Crystal	Case	Functional	Remark	Result
bare SrO-terminated tetragonal SrTiO3(001)	etch step CCl4(g) → CCl3 (on 1 Sr) + Cl (on 2 Sr), where the CCl3 is held only through its Cl, with no bond from its C to the surface (CCl4 breaking its C-Cl bond), 1.21 nm^2 surface supercell	RPBE//r2SCAN+rVV10	not checked against measurements; a structure isn't fully relaxed; the path was followed in a higher electronic state	activation energy from the adsorbed state 0.98 eV; transition state energy with respect to the separated reactants 1.01 eV; energy barrier for the back reaction 0.11 eV; largest cumulative energy rise between any state and a later one on the reaction pathway 1.01 eV
uncovered Co(0001) surface	reaction SiCl4 → SiCl3* + Cl* (dissociative adsorption), periodic surface cell, 0.84 nm²	r2SCAN+rVV10	this method missed its lab check on barriers	activation energy from the adsorbed state 0.44 eV; ETS relative to separated reactants -0.10 eV; max(Ej − Ei) over all states i and later states j of the reaction path 0.44 eV
α-cristobalite SiO2(101) surface with 4.9 single silanol groups/nm²	reaction Ga-O-H* + SiH(NMe2)3 → Ga-O-SiH(NMe2)2* + HNMe2 (next cycle's ligand exchange; following O-H* + GaMe3 → O-GaMe2* + CH4 and then O-GaMe2* + H2O → O-GaMe(OH)* + CH4 and then O-GaMe(OH)* + H2O → O-Ga(OH)2* + CH4; the grafted Ga is bonded to one O and one OH of the surface), slab area 1.63 nm² per cell	RPBE//r2SCAN+rVV10	r2SCAN+rVV10 missed its lab check on barriers; a barrierless path may exist; a higher saddle may lie on the way; a lower path may exist; the starting surface has a lower form	activation energy from the adsorbed state 1.04 eV; TS energy relative to isolated reactants 0.95 eV
uncovered Nb(110) surface	reaction Ti(NMe2)4 → Ti(NMe2)3* + NMe2* (dissociative adsorption), periodic surface cell, 1.23 nm²	r2SCAN+rVV10	this method missed its lab check on barriers; its electronic state is in doubt	activation energy from the adsorbed state 0.44 eV; ETS relative to separated reactants -2.60 eV; activation energy for the back reaction 0.07 eV; max(Ej − Ei) over all states i and later states j of the reaction path 0.44 eV
bare Rh(111)	reaction WF5* → WF4* + F* (further dissociation; following WF6 → WF5* + F*; the grafted W is bonded to three Rh of the surface), 0.99 nm² cell	rev-vdW-DF2//r2SCAN+rVV10	not checked against measurements; its electronic state is in doubt; r2SCAN+rVV10's magnetism here may be an artefact	energy barrier 0.44 eV; activation energy for the back reaction 0.31 eV
Ge(100)-(2×1), with one H on each dimer atom	etch step (*Ge)2(*GeH)Ge(OH) + H2O(g) + NH3(g) → (*Ge)2Ge(OH)2 + *GeH2 + NH3(g) (H2O breaking the Ge-Ge dimer bond, with NH3 as the proton's relay), 1.28 nm² cell	HSE06-D3(BJ)//r2SCAN+rVV10	r2SCAN+rVV10 missed its lab check on barriers; a higher saddle may lie on the way; other bonds change too; the saddle covers only part of the step	activation energy from the adsorbed state 1.04 eV; TS energy relative to isolated reactants 0.08 eV; transition-state energy relative to the adsorbed products 0.73 eV
hydroxylated β-Ga2O3(010), with 5.8 terminal OH and 5.8 bridging OH per nm²	reaction O-H* + AlCl3 → O-AlCl2* + HCl (first ligand exchange), 1.37 nm² cell	r2SCAN+rVV10	this method missed its lab check on barriers; a lower path may exist; the saddle may be that of another motion	transition-state energy relative to an intermediate 1.16 eV; ETS relative to separated reactants -2.06 eV; reverse barrier from an intermediate 1.08 eV
hydroxylated monoclinic ZrO2(-111) surface bearing 4.5 bridging OH per nm²	reaction O-H* + AlMe2(OiPr) → O-AlMe(OiPr)* + CH4 (first ligand exchange), slab area 1.33 nm² per cell	r2SCAN+rVV10	this method missed its lab check on barriers	activation energy from the adsorbed state 0.65 eV; TS energy relative to isolated reactants -2.56 eV; transition-state energy relative to the adsorbed products 1.64 eV